Calculated properties

crystal  case  functional  remark  transition-state energy referenced to the vapor-phase reactant [eV]  difference in gas-referenced transition-state energy between the covered and clean surfaces (covered − clean) [eV]
dissociation of adsorbed MoOF4 into adsorbed MoF4 and O on O-precovered Mo(110) (10.7 O atoms per nm²)  lateral cell area: 1.12 nm²  RPBE//rev-vdW-DF2  the layer has a lower arrangement that the search missed; the layer rearranges into a higher form than its reference, and a lower one may exist  1.19  3.10